formula & symmetry & case & functional & remark & work function [eV] \\
\hline
YbSn3 & - & (111) film, about 11 Å thick, with In for the outermost Sn & GGA-PBEsol & - & 3.73 \\
Rh4Ni intermetallic & No. 139 & (1 0 1) surface, t_film = 7.9 Å & HSE12s & doubtful: the run may have ended in a false, metastable or unconverged electronic or spin state & 4.34 \\
HfZrSi2 (hafnium zirconium silicide) & No. 123 & (1 1 0) surface, t_film = 13.3 Å & r²SCAN & - & 4.58 \\
MgLa2Y intermetallic & No. 119 & (1 0 0) surface, t_film = 9.9 Å & HSE & - & 2.88 \\
LaPd2Ga & R-3m & (10-10) surface, 7.6 Å film & rev-vdW-DF2 & - & 3.41 \\
SrCu2As2 (strontium copper arsenide) & No. 129 & (1 0 0) surface, t_film = 10.6 Å & GGA-PBEsol & - & 3.95 \\
CoPd2Ni intermetallic & No. 160 & (11-20) surface, t_film = 6.6 Å & GGA-PBEsol & - & 4.64 \\
Fe5Co6Al intermetallic & No. 71 & (0 0 1) surface, t_film = 17.9 Å & HSE & - & 4.88 \\
GeNbTe4 & No. 36 & 2D sheet, 2 monolayers & DFT-LDA & - & 4.73 \\
CaScPt2Al intermetallic & No. 119 & (1 0 0) surface, t_film = 6.2 Å & r²SCAN & - & 3.54 \\
CaSc2Zn9 & C2/m & (100) surface, 8.5 Å film & HISS & - & 3.92 \\
Ir8Cu intermetallic & No. 139 & (1 0 0) surface, t_film = 16.2 Å & BEEF-vdW & - & 5.13 \\
RuNi2Cu intermetallic & No. 187 & (11-20) surface, t_film = 5.1 Å & HSE & doubtful & 4.35 \\
Hf2Ti4In3 intermetallic & No. 12 & (1 0 0) surface, t_film = 20.7 Å & r²SCAN+D3(BJ) & - & 3.86 \\
La3Cu intermetallic & No. 44 & (1 0 0) surface, t_film = 3.6 Å & HISS & - & 2.89 \\
La2FeCoO6 & R-3 & (11-20) surface, 5.4 Å film & GGA-PBEsol & - & 4.60 \\
Ca3PtAl3Sn2 intermetallic & - & (10-10) surface slab, ca. 12 Å thick, in the ordered crystal's own setting, outermost Ca sites occupied by Sr & HSE & - & 2.85 \\
LaRhGa intermetallic & No. 189 & (10-10) surface, t_film = 12.3 Å & MS-PBEl & - & 2.41 \\
MgCo2B2 & I4/mmm & (100) surface, 6.9 Å film & AM05 & - & 4.06 \\
Ca2Zn3 & Immm & (100) surface, 6.6 Å film & HSEsol & - & 3.04 \\
Ti2CrRh intermetallic & No. 123 & (1 1 0) surface, t_film = 4.2 Å & DFT-LDA & - & 4.31 \\
Nb3Se2 (niobium selenide) & No. 139 & 2D sheet, 2 monolayers & optB88-vdW & - & 4.28 \\
SbSc2Se & No. 187 & (11-20) surface, t_film = 7.9 Å & GGA-PBEsol & - & 3.96 \\
Sc4PtNi2Au intermetallic & No. 166 & (10-10) surface, t_film = 6.6 Å & GGA-PBEsol & - & 3.45 \\